Computed values

formula; symmetry; case; functional; remark; maximum zone-center phonon frequency (no LO-TO splitting) [cm⁻¹]
InGaSb2; #156; at 4.5 GPa; PBEsol; without LO-TO splitting; 228
Hf2SnSiO8; #35; -; MACE-MPA-0 (machine-learned potential); without LO-TO splitting; 791